Co4Cu [R-3m], (10-11) surface, 6.4 Å film / DFT-PBEsol / computed band gap: 0.0 eV
monoclinic Ta2W4Mo [Cm, no. 8], (010) surface plane, 9.0 Å thick / r2SCAN+SOC / computed band gap: 0.0 eV
tetragonal Cs2SeF4Cl2 [I4/m, no. 87], (101) surface plane, 11.6 Å thick / hybrid DFT (HSE06) / computed band gap: 4.0 eV
EuIn4, (110) slab, about 9 Å thick, with tin in place of the outermost indium / hybrid DFT (HSE06) / computed band gap: 0.0 eV
ScNiAl2, (001) slab, about 13 Å thick, with tin in place of the outermost aluminum / HISS / computed band gap: 0.0 eV
hexagonal Co3Zn [P-6m2, no. 187], (11-20) surface plane, 5.0 Å thick / hybrid DFT (HSE06) / computed band gap: 0.0 eV
tetragonal Ba2LiAgCu2As4 [P-4m2, no. 115] / MS0 / computed band gap: 0.0 eV
tetragonal Sc3Ir2Cu [P4/mmm, no. 123], (110) surface plane, 4.4 Å thick / hybrid DFT (HSE06) / computed band gap: 0.0 eV